PET-OMat-S (machine-learned potential) gives ZrNi2Cd3 (P6/mmm) (remark: without LO-TO splitting) a top zone-centre optical mode of 287 cm-1.
PBEsol predicts that Ti2V2C3 (R-3m) (remark: without LO-TO splitting) has a top zone-centre optical mode of 700 cm-1.
PET-OMat-S (machine-learned potential) predicts that V8Ir (I4/mmm) (remark: without LO-TO splitting) has a top zone-centre optical mode of 324 cm-1.
r2SCAN+D3(BJ) gives gray As (R-3m) (remark: without LO-TO splitting) a top zone-centre optical mode of 262 cm-1. Measurements on As (R-3m) find a highest zone-centre phonon of 257 cm⁻¹ (A1g mode, crystalline arsenic, Raman).
SevenNet-l3i5 (machine-learned potential) predicts that Nb5Mo4Co (P4/mmm) (remark: without LO-TO splitting) has a top zone-centre optical mode of 200 cm-1.
PET-OMAD-S (machine-learned potential) gives Sr2SnBi2 (Immm) (remark: without LO-TO splitting) a top zone-centre optical mode of 130 cm-1.
PBEsol gives ZnBe2S2Se (C222) (remark: without LO-TO splitting) a top zone-centre optical mode of 594 cm-1.
PBEsol gives TaW4Mo4 (I4/mmm) (remark: without LO-TO splitting) a top zone-centre optical mode of 276 cm-1.